Computed values

- ZrTaAg (P4/nmm): GGA-PBEsol C33 184.7 GPa, C44 70.33 GPa, Poisson's ratio (Hill) 0.336, longitudinal sound speed in the polycrystalline material 4.360 km s⁻¹, aggregate shear-wave velocity VS 2.169 km s⁻¹, ΘD (elastic) 273.2 K
- Pd3PtSe8 (#148): GGA-PBEsol K0 95 GPa
- Fe2CoPd9 (#123), substitutional zinc impurity at the cobalt site (ZnCo), 1/4 substitution: vdW-DF2 (remark: doubtful: it includes the strain energy of another functional's geometry) energy of substitution -1.2 eV
- R-phase BiFeO3, substitutional tantalum impurity at the iron site (TaFe), 1/6 substitution: r²SCAN (remark: doubtful: the moment doesn't fit the electron count, so bands are partly filled on this k-mesh) total magnetization of the cell 3.427 Bohr magnetons, maximum site-projected spin moment 3.863 Bohr magnetons